DFT results

Zr₃NbMg₂C₂ (P6̄m2)
functional: OFR2
remark: doubtful: it includes the strain energy of another functional's geometry
formation energy from the elements: -0.49 eV/atom

Zn₂GaAl (C2/m)
functional: r2SCAN-L
remark: doubtful: it includes the strain energy of another functional's geometry
formation energy from the elements: 0.08 eV/atom

CeRh₃B (Pm3̄m)
functional: DFT-LDA
formation energy from the elements: -0.70 eV/atom

Cu₄Ag₃Sn₃ (P3m1)
functional: DFT (PBEsol)
formation energy from the elements: 0.12 eV/atom

Sn₃C₆Si₅ (R3m)
functional: DFT (PBEsol)
formation energy from the elements: 0.75 eV/atom

Rh7Au2 (P-31m)
functional: rMS-RPBEl
remark: doubtful: it includes the strain energy of another functional's geometry
formation energy from the elements: 0.13 eV/atom

LiCuN (Pmn2₁)
functional: DFT (PBEsol)
formation energy from the elements: -0.04 eV/atom

Fe3Ir2PdNi6 (Pmm2)
functional: HSE06 hybrid DFT
remark: doubtful
formation energy from the elements: -0.24 eV/atom

Ti₂MnPt₂CuMg₂ (P4̄m2)
functional: r2SCAN meta-GGA
formation energy from the elements: -0.49 eV/atom

La₅OsSe₄ (I4/m)
functional: PET-OMat-S (machine-learned potential)
formation energy from the elements: -1.61 eV/atom

MgSn₂Bi₂ (R3̄m)
functional: AM05
formation energy from the elements: -0.01 eV/atom

Hf₂NbTe₆ (C2/m)
functional: r2SCAN+D3(BJ)
remark: doubtful: it includes the strain energy of another functional's geometry
formation energy from the elements: -0.79 eV/atom

Ti₅In₄Si (P4/mmm)
functional: OFR2
remark: doubtful: it includes the strain energy of another functional's geometry
formation energy from the elements: -0.29 eV/atom

Ti₄SnSb (P6̄m2)
functional: r2SCAN meta-GGA
formation energy from the elements: -0.40 eV/atom

NaLiTiF6 (P312)
functional: RPA@r2SCAN
formation energy from the elements: -3.32 eV/atom

HfZrMo₂Si₂ (Pmn2₁)
functional: HSE06 hybrid DFT
formation energy from the elements: -0.79 eV/atom

ScAlBr₆ (Fm3̄m)
functional: DFT (PBEsol)
formation energy from the elements: -1.35 eV/atom

Co₈Li₃ZnGe₄ (I4/mmm)
functional: r2SCAN meta-GGA
formation energy from the elements: 0.09 eV/atom

Ca₅TaSb₃O₁₅ (P3m1)
functional: r2SCAN meta-GGA
formation energy from the elements: -2.55 eV/atom

CsRuO3 (R-3m)
functional: MACE-MPA-0 (machine-learned potential)
formation energy from the elements: -1.24 eV/atom

Sc3Zr3MnSb2 (P-62m)
functional: PET-OMat-S (machine-learned potential)
formation energy from the elements: -0.54 eV/atom

HfNbSe₂Te₂ (Cm)
functional: HSE06+D3(BJ)
formation energy from the elements: -0.94 eV/atom

Nb₂WS₂Se₄ (P3m1)
functional: SOGGA11
remark: doubtful: it includes the strain energy of another functional's geometry
formation energy from the elements: -0.79 eV/atom

Hg₃AsCl₃ (Pm)
functional: optB88-vdW
formation energy from the elements: -0.46 eV/atom

Ti3Si4C7 (R3m)
functional: SevenNet-0 (machine-learned potential)
formation energy from the elements: -0.25 eV/atom

LiCu₂F₆ (P321)
functional: SevenNet-l3i5 (machine-learned potential)
formation energy from the elements: -1.80 eV/atom

SiGeO4 (P21/c)
functional: MACE-MPA-0 (machine-learned potential)
formation energy from the elements: -2.27 eV/atom

Pt3AuGa4 (P4/mmm)
functional: DFT (PBEsol)
formation energy from the elements: -0.40 eV/atom

BiGe₆As (R3m)
functional: DFT-LDA
remark: doubtful: it includes the strain energy of another functional's geometry
formation energy from the elements: 0.24 eV/atom

Ag4Cl2IBr (Aem2)
functional: DFT-LDA
remark: doubtful: it includes the strain energy of another functional's geometry
formation energy from the elements: -0.41 eV/atom

NaBaP (F-43m)
functional: PET-OMAD-S (machine-learned potential)
formation energy from the elements: -0.75 eV/atom

Zr₆GeP₂ (P6̄2m)
functional: DFT (PBEsol)
formation energy from the elements: -1.00 eV/atom